Computed values

Task: estimate the r2SCAN+U+rVV10 result for the (10-1) surface of monoclinic CuO in C2/c.
Answer: E_vac − E_VBM 5.76 eV
In the lab, CuO (C2/c) shows an ionisation energy of 5.3 eV.

Task: estimate the r2SCAN+U result for monoclinic CaCo3As8O16 in P2, #3.
Answer: net magnetic moment μ 0.11 μB per atom

Task: estimate the TASK result for triclinic GaCl2F in P-1, #2.
Answer: theoretical TASK band gap indirectness (E_dir − Eg) 0.08 eV

Q: What does r²SCAN give for the (100) surface of ZrNi4Cd in F-43m (no spin)?
A: The surface energy γ is 2.15 J/m^2.

Q: What does HSE give for rhombohedral SrMn15TeS15 in R3m, #160?
A: The maximum on-site magnetic moment is 4.45 μ_B, the magnetic polarization J is 0.10 T and the energy gain of the FM state over the most stable alternative spin configuration is -60 meV per magnetic atom.

Task: estimate the HSE result for Sb4Si3O12 in I-43d.
Answer: theoretical Eg^dir 5.39 eV and theoretical Eg^SOC 5.31 eV

Task: estimate the HSE result for monoclinic LiVO2 in Cm, #8.
Answer: theoretical bandgap 2.55 eV

Q: What does r2SCAN+rVV10 give for cubic Sr3B2N4 (321) in Pm-3m, #221 (remark: may be polar)?
A: The surface energy γ is 1.31 J/m^2.